Computed values

Calculations on L10 PtV with r²SCAN+SOC yield a density of states within about 0.2 eV of the Fermi energy of 0.637 states/eV per atom and a mean magnitude of the group velocity on the Fermi surface of 4.785 10⁵ m/s.

With DFT (LDA), we obtain for alpha-carbon tetrafluoride [C2/c, monoclinic] a calculated E_g (direct) of 11.49 eV.

With DFT (r2SCAN), we obtain for TiW2TaSi4 [Pmm2] (remark: doubtful) a density of states within about 0.2 eV of the Fermi energy of 0.384 states/eV per atom.

Calculations on Sr2Cu2MgO2Se2 [I4/mmm] (at 8 GPa) with hybrid DFT (HSE06) yield a ΔV/V of -8.488 %.

With r²SCANh, we obtain for Ga2In2PSb3 [P3m1, trigonal] (biaxially strained by -2.4% in the (0001) plane, cell otherwise fixed) (remark: doubtful) a calculated E_gap of 0.15 eV.

Calculations on RuRe3 [P21/m] with r²SCAN+rVV10 yield a density of states within about 0.2 eV of the Fermi energy of 0.818 states/eV per atom.

Calculations on Ag2InGaO4 [P-31m] with DFT (r2SCAN) yield a mass per unit volume of 7.224 g/cm3, an average nearest-neighbour interatomic distance of 2.051 Å, a cell parameter a of 5.433 Å and a cell length c of 12.52 Å.

Calculations on Zn12TiHfY2 [P-6m2, hexagonal] with MACE-MPA-0 (machine-learned potential) yield a V/N of 17.0 Å3/atom.

With DFT (PBEsol), we obtain for NiRhCo6 [Pmm2, orthorhombic] an enthalpy of formation of 0.02 eV/atom.

Calculations on PdCo2VN [P4/mmm, tetragonal] with DFT (PBEsol) yield a V/N of 10.8 Å3/atom.

With HSE06+D3, we obtain for C6H6Ga2F2O4 [P-1, triclinic] a calculated E_gap of 4.59 eV.

With LDA+SOC, we obtain for V5Nb [P-3m1, trigonal] a density of states within about 0.2 eV of the Fermi energy of 1.669 states/eV per atom.